DFT results

Compound  Space group  Case  experimental value  Method  Remark  Magnetic moment [μB per atom]
Ru3HgC  Pm-3m  -  -  DFT (LDA)  -  0.00
Co2Cu  P4/mmm  -  -  DFT-PBEsol  -  1.17
Ca1 Cl5 Cr1  C2/c  -  -  DFT-PBE  -  0.43
rutile NiF2  P42/mnm  -  -  B3LYP  -  0.00
B2 NiMn  Pm-3m  4 GPa  -  DFT-PBEsol  -  2.14
VNbO4  Cmmm  +2% biaxial strain in the (010) plane, other dimensions held  -  DFT-PBEsol  -  0.31
Fe1 H4 Li1  Cmmm  -  -  WC  -  0.28
ZnMn2Se4  Fd-3m  +1.5% uniaxial strain along [001]  -  DFT-PBEsol  -  1.09
Co  Fm-3m  -  saturation moment per atom = 1.7 μB (fcc, bulk phase value)  DFT-PBE  -  1.67
Cu2MnZrF8  I-4  -  -  DFT-r2SCAN  -  0.42
Ag2 Cr1 F14 Zr2  C2  -  -  DFT-r2SCAN  -  0.16
Ir1 Li1 Mn1 O4  Imma  -  -  DFT-r2SCAN  -  0.43
ordered TiCl1.5I1.5  Pm  uniaxial strain ε = +0.75% along [010]  -  PBE+D3(BJ)  -  0.03
LaMnO3  Pnma  -  -  PBE+U  -  0.80
AuNi2Sn  Fm-3m  on the lattice of PdNi2Sn  -  revPBE  -  0.00
LaCrO3  Pnma  spins alternating (010) planes  -  PBE+U  -  0.00
Mn1 Nb1 P2  P-3m1  1.5 GPa  -  rSCAN  -  0.60
Bi2 Fe1 O6 Ru1  R3  biaxially strained by +2.4% in the (0001) plane  -  DFT-PBE  not the ground state; doubtful  0.38
Sb1 Se2 Te2 V1  P2/m  -  -  DFT-r2SCAN  -  0.00
Co6 Fe1 Mn1  P4/mmm  -  -  DFT-PBE  -  0.69
Co1 Ni1 Pd2  P3m1  -  -  BLYP  -  0.77
WRuO4  P-6m2  -  -  DFT-HSE06  -  0.31
Co2 Ge1 Mo1  Fm-3m  -  -  DFT-PBEsol  -  0.57
Ag1 F4 Mn1  P-43m  -  -  DFT-PBEsol  -  0.00